Within DD-r²SCANH with spin-orbit coupling, ordered LiMg0.5Zn0.5P in I-42d is found to have a calculated bandgap of 2.29 eV.